DFT results

With HSE06+SOC, we obtain for the SiGe (Ge content 93.75%)/InGaP (In content 37.5%) heterojunction on AlAs0.5P0.5(110) a calculated Eg(In0.375Ga0.625P) of 2.103 eV.
Calculations on the GeSn (Sn content 3.125%)/SiSn (Sn content 9.375%) heterojunction on Ge(001) with HSE06+SOC (remark: the electron barrier from the first layer into the second missed its lab check) yield a calculated Eg(Si0.90625Sn0.09375) of 0.662 eV.